First-principles data

| formula | space group | system | functional | result | measured |
|---|---|---|---|---|---|
| Mn3CoCu2Al6 | P4/mmm | - | PBEsol | lattice constant a 2.804 Å; lattice constant c 19.11 Å; density 5.665 g/cm³; mean distance to the nearest neighbour 2.529 Å; shortest distance from Al to its first shell of neighbours 2.445 Å; longest distance from Al to its first shell of neighbours 2.860 Å | - |
| AgGaTe2 | Fdd2 | - | PBEsol | lattice constant a 8.860 Å; lattice constant b 8.863 Å; lattice constant c 12.13 Å; density 6.038 g/cm³; mean distance to the nearest neighbour 2.661 Å | AgGaTe2 (chalcopyrite, I-42d): density = 6.05 g/cm³ (X-ray) |
| In7GaAs6Sb2 | Pm, #6 | +1.6% biaxial strain in the (100) plane | PBEsol | lattice constant a 10.57 Å; lattice constant b 4.415 Å; lattice constant c 10.83 Å; density 5.495 g/cm³; mean distance to the nearest neighbour 2.633 Å; shortest distance from As to its first shell of neighbours 2.472 Å | - |
| wurtzite AlN | P63mc | +1.5% biaxial strain in the (0001) plane | PBEsol | lattice constant a 3.162 Å; lattice constant c 4.942 Å; density 3.182 g/cm³; mean distance to the nearest neighbour 1.909 Å; shortest distance from N to its first shell of neighbours 1.909 Å; longest distance from N to its first shell of neighbours 1.910 Å | unstrained AlN (P63mc): density = 3.23 g/cm³ (298 K); unstrained AlN (wurtzite, P63mc): a = 3.11, c = 4.98 Å |
| disilver sulfide | Cmcm, #63 | - | PBEsol | lattice constant a 4.646 Å; lattice constant b 6.950 Å; lattice constant c 7.205 Å; density 7.075 g/cm³; mean distance to the nearest neighbour 2.417 Å; shortest distance from Ag to another atom 2.390 Å | Ag2S (acanthite, P21/c): density = 7.2 g/cm³ |
| NaYVO4 | Pbcm, #57 | - | PBE+U | lattice constant a 11.91 Å; lattice constant b 5.503 Å; lattice constant c 5.372 Å | - |
| WMoS4 | P-6m2, #187 | - | r²SCAN+D3(BJ) | lattice constant a 3.169 Å; lattice constant c 12.36 Å; density 6.305 g/cm³; mean distance to the nearest neighbour 2.403 Å; shortest distance from S to its first shell of neighbours 2.400 Å; longest distance from S to its first shell of neighbours 2.405 Å | - |
| LaCrCo4 | Immm | - | PBE | lattice constant a 5.128 Å; lattice constant b 7.795 Å; lattice constant c 8.891 Å | - |